Computed values

## tetragonal FrI2Li in P4/nmm
r2SCAN+rVV10 results
m* of holes parallel to the (001) plane: 0.44 m₀

## rhombohedral KScSe2 in R-3m
r2SCAN+rVV10 results
m* of holes parallel to the (001) plane: 0.42 m₀
c-axis hole mass mh,c: 3.4 m₀

## tetragonal Ba3CaSe4 in P4/mmm
r2SCAN+rVV10 results
m* of holes parallel to the (001) plane: 0.82 m₀
c-axis hole mass mh,c: 0.85 m₀

## orthorhombic InLaSe5Sr2 in Cmc2_1
r2SCAN+rVV10 results
b-axis hole effective mass: 0.77 m₀
mh* (∥ a): 2.8 m₀
c-axis hole mass mh,c: 12 m₀

## triclinic C16H11AgN4O3 in P-1
r2SCAN+rVV10 results
mh* (20° from a*): 29 m₀
hole effective mass at 12 degrees from the crystallographic c direction: 41 m₀

## monoclinic Br2F4KV in C2/m
r2SCAN+rVV10 results
hole band mass in a direction inclined at 3° to [100]: 3.0 m₀
b-axis hole effective mass: 3.7 m₀
hole effective mass at 3 degrees from the direction perpendicular to the ab plane: 6.6 m₀

## orthorhombic B3Na3O9Y2 in Amm2
r2SCAN meta-GGA results
mh* (∥ a): 1.7 m₀
c-axis hole mass mh,c: 2.7 m₀
b-axis hole effective mass: 6.5 m₀

## monoclinic Br4CsRb2Tl in P2/m
r2SCAN+rVV10 results
hole effective mass at 5 degrees from the crystallographic c direction: 3.1 m₀
b-axis hole effective mass: 5.6 m₀
mh* (5° from a*): 8.5 m₀

## triclinic Ba6Co25S27 in P-1
r2SCAN meta-GGA results
hole effective mass mh* at 19° to the [01−1] axis: 1.8 m₀
hole effective mass mh* at 18° to the [1−10] axis: 3.5 m₀
hole effective mass mh* at 16° to the [111] axis: 5.9 m₀

## monoclinic AgCl8Mg3 in C2/m
r2SCAN+rVV10 results
hole band mass in a direction inclined at 14° to [100]: 1.3 m₀
b-axis hole effective mass: 2.8 m₀
hole effective mass at 14 degrees from the direction perpendicular to the ab plane: 3.5 m₀

## triclinic C18H14F4I2N2S2 in P-1
r2SCAN+rVV10 results
mh* (∥ a): 2.0 m₀

## monoclinic Na2O4PdPt in P2/m
r2SCAN meta-GGA results
b-axis hole effective mass: 2.5 m₀
hole effective mass mh* at 10° to the [101] axis: 3.2 m₀
hole effective mass mh* at 8° to the [10−1] axis: 8.9 m₀

## tetragonal Br4Cl2K2Mn in I4/mmm
r2SCAN+U+rVV10 results
m* of holes parallel to the (001) plane: 0.70 m₀

## triclinic CrF3Ga in P-1
r2SCAN+U+rVV10 results
hole effective mass mh* at 4° to the [110] axis: 0.21 m₀
hole effective mass mh* at 6° to the [1−1−1] axis: 2.9 m₀
hole effective mass mh* at 12° to the [101] axis: 5.3 m₀

## monoclinic CeCs3S6U2 in C2/m
r2SCAN+rVV10 results
b-axis hole effective mass: 1.6 m₀

## monoclinic Fr2H5Rb3 in C2/m
r2SCAN+rVV10 results
hole effective mass at 12 degrees from the direction perpendicular to the ab plane: 0.70 m₀
hole band mass in a direction inclined at 12° to [100]: 1.3 m₀
b-axis hole effective mass: 2.5 m₀